{"formula": "orthorhombic TiVNi2Si2Ge2", "sg": "Fmmm", "xc": "LDA", "remark": "doubtful: it includes the strain energy of another functional's geometry", "energy of mixing from TiVNi2Si4 and TiVNi2Ge4 in the I4/mmm structure [meV/atom]": 21.32}